We ran r2SCAN on AgZnGa [I4mm] and found that its states at the Fermi level is 0.22 per eV per atom.

We ran r2SCAN on trigonal Au3Sn2 [No. 164] and found that its states at the Fermi level is 0.32 per eV per atom.

When tetragonal Mg2ZrNi [No. 99] is calculated with r2SCAN, the states at the Fermi level is 0.66 per eV per atom.

We ran r2SCAN on orthorhombic Fe4ZnAl5 [No. 47] and found that its states at the Fermi level is 0.33 per eV per atom.